{"formula": "Cr5Co11Ga8", "sg": "P-42m", "xc": "r²SCAN", "remark": "the magnetic order is undecided", "net magnetization [Bohr magnetons per atom]": 0.43}
{"formula": "AgNi₃Fe₂O₄(BO₃)₂", "sg": "Pbam", "xc": "HSE", "net magnetization [Bohr magnetons per atom]": 0.00}
{"formula": "Cu₃ZrO₅", "sg": "P2₁/c", "xc": "r²SCAN", "net magnetization [Bohr magnetons per atom]": 0.00}
{"formula": "TiTaFe₆", "sg": "R3̄m", "xc": "r²SCAN", "net magnetization [Bohr magnetons per atom]": 1.49}
{"formula": "PtGaAlO₅", "sg": "P2/m", "xc": "r²SCAN", "net magnetization [Bohr magnetons per atom]": 0.00}
{"formula": "Ta₄Sn", "sg": "R3̄m", "xc": "r²SCAN", "net magnetization [Bohr magnetons per atom]": 0.00}
{"formula": "Cu2Co3O5", "sg": "P3m1", "xc": "r²SCAN+U", "net magnetization [Bohr magnetons per atom]": 0.00}
{"formula": "Cr2IrSe5", "sg": "P2/c", "xc": "r²SCAN+rVV10", "net magnetization [Bohr magnetons per atom]": 0.76}